* Ba/GaSb(110) Schottky junction: r2SCAN interface energy -2.33 J/m²
* film of tetragonal MgF2(110) on cubic BP(110): r²SCAN+rVV10 with HSE06 band edges valence offset (film less substrate) -6.09 eV, conduction offset (film less substrate) 1.59 eV
* cubic ScAl3(100)/tetragonal ZnSnSb2(100): r²SCAN+rVV10 (remark: this method failed a lab check: work of separation) work of separation 1.19 J/m²
* film of cubic Al(110) on monoclinic Ca3WO6(10-1), coincidence cell 3: r²SCAN+rVV10 with HSE06 band edges (remark: this method failed a lab check: a barrier's change between two metals on one substrate) electron barrier 0.615 eV, hole barrier 4.00 eV
* hexagonal MoS2(0001)/cubic CdSe(111)A: r²SCAN+rVV10 work of separation 0.200 J/m², shortest distance across 3.14 Å, interface dipole 0.264 eV
* Cu(In) alloy at 750 K: r2SCAN free energy of segregation to grain boundaries -0.545 eV, segregation energy at the deepest site -0.925 eV, volume added per dissolved atom 9.81 Å³
* Fm-3m Pt(100) on Pnma FeB(210): r²SCAN+rVV10 work of separation 4.77 J/m², shortest distance across 2.03 Å, contact potential 0.660 eV
* Im-3m Ta(110) on I41/amd TiO2(101): r²SCAN+rVV10 shortest distance across 1.96 Å, interface dipole -0.0247 eV
* cubic CoAl(110)/tetragonal Hf3Te2(001): r²SCAN+rVV10 work of separation 0.713 J/m², shortest distance across 2.52 Å, contact potential 0.937 eV
* Fm-3m Pt(111) on Pm-3m YbIn(111): r²SCAN+rVV10 work of separation 3.62 J/m², shortest distance across 2.73 Å, contact potential 3.24 eV
* HfCuSi2 (P4/nmm): r2SCAN bulk modulus 143 GPa
* hexagonal Lu(10-10)/orthorhombic ZrO2(100): r²SCAN+rVV10 (remark: this method failed a lab check: work of separation) work of separation 2.27 J/m²
* film of trigonal SnS2(0001) on orthorhombic SrV2O6(100): r²SCAN+rVV10 with HSE06 band edges valence offset (film less substrate) 2.86 eV, conduction offset (film less substrate) 0.933 eV
* film of cubic Ag(110) on orthorhombic CaSnO3(001), coincidence cell 2: r²SCAN+rVV10 with HSE06 band edges (remark: this method failed a lab check: a barrier's change between two metals on one substrate) electron barrier 1.17 eV, hole barrier 3.04 eV
* Cr/Ge(110) Schottky junction: r2SCAN interface energy 1.45 J/m²
* trigonal BaSb2O6(11-20)/tetragonal InPS4(100): r²SCAN+rVV10 work of separation 0.664 J/m², shortest distance across 2.05 Å, interface dipole -0.267 eV
* film of cubic CoGa(110) on cubic BP(110): r²SCAN+rVV10 with HSE06 band edges (remark: this method failed a lab check: a barrier's change between two metals on one substrate) electron barrier 1.10 eV, hole barrier 0.851 eV
* P63/mmc Sc2O2S(0001) on Pnnm FeAs2(001): r²SCAN+rVV10 work of separation 0.765 J/m², shortest distance across 2.05 Å, interface dipole -0.631 eV
* trigonal NiTe2(0001)/rhombohedral CaCO3(0001): r²SCAN+rVV10 (remark: this method failed a lab check: work of separation) work of separation 0.251 J/m²
* Nb12Sn3Sb (Pmmm, orthorhombic): r2SCAN volume 19 Å³/atom
* Sb3Al on amorphous Al2O3: r2SCAN (remark: a learned potential made the glass; this method failed a lab check: effective work function on HfO₂) effective work function 4.30 eV
* cubic GaN(110)/tetragonal BaTiO3(110): r²SCAN+rVV10 work of separation 1.31 J/m², shortest distance across 1.91 Å, interface dipole 1.42 eV
* Pm-3m MgAg(100) on R-3c LaAlO3(01-12): r²SCAN+rVV10 shortest distance across 1.94 Å
* hexagonal Ru(10-11)/monoclinic Y2SiO5(11-1), coincidence cell 2: r²SCAN+rVV10 shortest distance across 2.03 Å, interface dipole 1.93 eV
* Ag(111) on SnO2(100) (rutile structure): r²SCAN+rVV10 spacing 1.98 Å
* cubic TaC(100)/cubic Cu(100): r²SCAN+rVV10 work of separation 2.42 J/m², shortest distance across 1.99 Å, contact potential -1.03 eV
* Fm-3m LaSe(100) on I4/mmm Ba2PbO4(001): r²SCAN+rVV10 shortest distance across 2.09 Å, interface dipole 0.185 eV
* Fm-3m Rh(111) on P63/mmc YSF(0001): r²SCAN+rVV10 (remark: this method failed a lab check: work of separation) work of separation 0.677 J/m²
* W(110) (Im-3m)/cubic HfMo2(111), coincidence cell 3: r²SCAN+rVV10 work of separation 6.01 J/m², shortest distance across 2.51 Å, contact potential 0.0880 eV
* Mo0.5W0.5Se2 on SnS: r²SCAN+rVV10 binding energy 19.2 meV/Å², spacing 3.40 Å, interface dipole 0.0129 eV
* rhombohedral RbErS2(10-14)/cubic GaAs(110), coincidence cell 3: r²SCAN+rVV10 work of separation 0.572 J/m², shortest distance across 2.39 Å, interface dipole -1.64 eV
* CoSi/Ga2AsP(001) Schottky junction: r2SCAN interface energy 1.84 J/m²